Computed values

| compound | space group | functional | N(E_F) with SOC [per eV per atom] |
|---|---|---|---|
| intermetallic Zr3Bi2 | #62 | r²SCAN+rVV10 | 0.55 |